SevenNet-0 (machine-learned potential) gives ordered LiFeP<sub>0.5</sub>As<sub>0.5</sub> (P4mm) (uniaxially strained by -0.75% along [001]) a V/N of 14.4 Å³ per atom. DFT (PBE) predicts that Ag<sub>2</sub>H<sub>2</sub>OTe (Pm) has a V/N of 18.6 Å³ per atom.